Compound  Space group  Method  Remark  θ$_{D}$^el [K]
In3GaAlSb5  Cm  PET-OMat-S+D3(BJ) (machine-learned potential)  -  203.9
VTlF$_{3}$  #221  DFT-PBEsol  -  235.0
Cd$_{4}$Mg$_{2}$STe$_{5}$  #156  DFT-PBEsol  -  174.0
LiSbSe2  R-3m  DFT-PBEsol  -  262.1
SrMgPd2  R-3m  DFT-HSE06  -  231.9
AlHfZn  #107  DFT-HSE06  -  298.9
Co$_{3}$NiCu$_{8}$  #164  PET-OMat-S (machine-learned potential)  -  393.3
Mo2IrNi  P4/mmm  DFT-PBEsol  -  458.0
TiCuAl2  P4/mmm  DFT-HSE06  -  551.8
ordered Mg$_{0.8}$Zn$_{0.2}$S  #160  DFT-PBEsol  -  342.7
TaNbTe2  P-62m  MACE-MPA-0 (machine-learned potential)  doubtful: it relaxed to a cell whose proportions differ from the given one's by over 8%  285.2
MgYRhCu  #216  DFT-PBEsol  -  262.7
Ga$_{2}$AlBSb$_{4}$  #156  DFT-HSE06  -  301.2
In$_{3}$P$_{2}$As  #44  GFN1-xTB (tight binding)  -  231.5
VRh  P2/m  HISS  -  494.4
SrPtCu  #187  DFT-PBEsol  -  221.2
Na$_{2}$SrSbF  #123  DFT (LDA)  -  320.2
In2Al4P5Sb  P3m1  DFT-PBEsol  -  365.2
HfZr$_{2}$NbN$_{4}$  #25  DFT-PBEsol  -  614.3
Ti3Zn2NiInAl2  Amm2  DFT-PBEsol  -  451.3
K2YBiSe4  P2/m  DFT-PBEsol  -  229.8
RuW3O8  Immm  PET-OMAD-S (machine-learned potential)  -  486.3
NiZn$_{2}$Si  #139  DFT-PBEsol  -  335.0
LuSc2InGaN5  Imm2  SevenNet-0+D3(BJ) (machine-learned potential)  -  526.9